DFT results

Q: What does LAK on r²SCAN geometries give for a Ga atom (bonded to 4 O; 3.37 Å from the defect) at an O vacancy (charge +2; the missing O was bonded to 3 Ga; nearest metals Ga at 2.2 Å, Ga at 2.3 Å, Ga at 2.3 Å, Ga at 3.4 Å and In at 3.4 Å) in amorphous indium gallium oxide with an atomic In:Ga ratio of 1:5 (remark: such values missed their lab check; a learned potential made the glass)?
A: The quadrupole coupling C_Q of ⁷¹Ga is -11.5 MHz.